AuPt3(001) surface (space group C2/c), 6.9-Å-thick slab by PW91 (remark: doubtful: it includes the strain energy of another functional's geometry) → surface energy 1.13 J/m2
GaIn2P2As(010) surface (space group Imm2), 12.2-Å-thick slab by r²SCAN (remark: doubtful: it includes the strain energy of another functional's geometry) → surface energy 0.75 J/m2
LaY3P4 (space group I4/mmm), (100) surface, 14.4 Å film by MACE-MPA-0 (machine-learned potential) → surface energy 0.73 J/m2
GaIn2As3(010) surface (space group Cc), 6.3-Å-thick slab by PBEsol → surface energy 0.62 J/m2
NiCoFe(010) surface (space group Imm2), 3.5-Å-thick slab by MACE-MPA-0 (machine-learned potential) → surface energy 2.22 J/m2
Hf4ScN5(001) surface (space group I4/m), 4.5-Å-thick slab by PBE → surface energy 1.50 J/m2
KLaHf2O6 (space group Imm2), (100) surface, 11.7 Å film by r²SCAN (remark: doubtful: it includes the strain energy of another functional's geometry) → surface energy 1.23 J/m2
Mo2W(10-10) surface (space group P-3m1), 11.5-Å-thick slab by r²SCAN (remark: doubtful: it includes the strain energy of another functional's geometry) → surface energy 3.27 J/m2
In2NAs(100) surface (space group Pmn2_1), 3.9-Å-thick slab by PET-OMat-S+D3(BJ) (machine-learned potential) → surface energy 0.55 J/m2
ReSTe(001) surface (space group F-43m), 5.1-Å-thick slab by LDA (remark: doubtful: it includes the strain energy of another functional's geometry) → surface energy 0.78 J/m2
In5P4As(11-20) surface (space group R3m), 4.2-Å-thick slab by PET-OMat-S (machine-learned potential) → surface energy 0.44 J/m2
beta-tin Si(001) surface, 6.6-Å-thick slab by PBEsol (remark: doubtful: it includes the strain energy of another functional's geometry) → surface energy 1.15 J/m2; vs experiment: Si (Fd-3m): surface energy = 1.24 J/m² (single crystal, solid-vapour)